Within DFT (r2SCAN), LaSO (Cmce, No. 64) is found to have a ΔEf of -2.92 eV/atom.
Within PBE+D3(BJ), Hf3ZrS8 (P-3m1, No. 164) is found to have a directional harmonic mean hole mass ⟨1/mh*⟩⁻¹ of 0.649 m₀.
Pt5S2Se8 (P-3m1, No. 164) was studied in PBE+D3(BJ), where its lattice parameter along the a axis equals 3.735 angstrom and its unit-cell parameter c equals 23.84 angstrom.
Within DFT (PBE), the (0 0 1) MgTiO3 surface (C2/m, No. 12) (17.8 Å film) is found to have a mean NN distance of 1.914 angstrom, an extent of the slab's atomic coordinates along the surface normal of 16.46 angstrom and a minimum interatomic distance of 1.806 angstrom.
Al2B2P3N (P-6m2, No. 187) was studied in DFT (r2SCAN) (remark: doubtful: it includes the strain energy of another functional's geometry), where its mixing energy relative to AlBN2 and AlBP2 in the P-6m2 structure equals 19.41 meV/atom.
Within DFT (PBE), Ga2Al2SbAs3 (Pm, No. 6) is found to have a ΔEf of -0.33 eV/atom.
Br substituting for Te (Br_{Te}) in NiAs-type CrTe (5.56% Br) was studied in DFT (r2SCAN), where its lattice parameter along the a axis equals 4.126 angstrom, its unit-cell parameter c equals 6.458 angstrom, its average bond length at the dopant site (6 nearest neighbors) equals 2.942 angstrom and its relative variation of the volume per atom equals 0.248 %.
Within DFT (PBEsol), the (001) surface of W2MoSi6 (C222) (13.3 Å film) (remark: doubtful: it includes the strain energy of another functional's geometry) is found to have a surface energy γ of 2.28 J/m^2.
Within rev-vdW-DF2, a 2D sheet of Sn2SeTe (C2/m, No. 12) (1 layer) is found to have an average electron effective mass of 0.09 m₀.
A neutral single vacancy (Va_{Ag}) in Ag (27-atom cell) was studied in WC (remark: doubtful), where its density of states within about 0.4 eV of the Fermi energy equals 0.332 states/eV per atom.
Within PBE+D3(BJ), a 2D sheet of PtAsBr (P3m1, No. 156) (4 layers) is found to have a mean NN distance of 2.550 angstrom, a z_max − z_min of the atomic positions of 20.70 angstrom and an average layer-to-layer distance of 5.884 angstrom.
Within DFT (PBE), MgSiO3 (R32, No. 155) is found to have a computed largest Eg near the Fermi energy of 4.849 eV and a computed energy gap between occupied and unoccupied states of 4.849 eV. In the lab, MgSiO3 (enstatite, Pbca) shows a band gap of 8.8 eV (300 K, normal-incidence specular reflectance).